Simulation summary

With r²SCAN+rVV10, we obtain for a surface Mo atom (bonded to H, 2 O and 10 Mo; 1.1 Å below the adsorbate-free surface's top heavy atom) beside reacted SiH2(NHtBu)2 (split into C8H21N2Si (on O) and H (on Mo)) on Mo(110) surface with a 1/2 ML (2×1) oxygen overlayer in threefold sites (areal coverage of 0.55 per square nanometer) (remark: other products may be lower) a Mo-H bond distance of 2.04 angstrom, a length of the shortest molybdenum–oxygen bond of 2.08 angstrom, a longest Mo-O bond distance of 2.11 angstrom, a minimum bond distance r_min(Mo–Mo) of 2.63 angstrom and an upper end of the Mo–Mo bond-length range of 3.21 angstrom.